Calculated properties

Task: estimate the binary-encounter-Bethe (BEB) theory on Hartree-Fock orbitals with an ωB97M-V threshold result for gaseous AlMe3(OMe2) (name: (dimethyl ether)trimethylaluminium) (remark: not checked against measurements).
Answer: electron-impact ionization rate constant (Maxwellian EEDF, T$_e$ = 2 eV) 6.2e-16 m³/s, electron-impact ionization rate constant (Maxwellian EEDF, T$_e$ = 3 eV) 4.5e-15 m³/s, electron-impact ionization rate constant (Maxwellian EEDF, T$_e$ = 5 eV) 2.7e-14 m³/s and electron-impact ionization rate constant (Maxwellian EEDF, T$_e$ = 10 eV) 1.4e-13 m³/s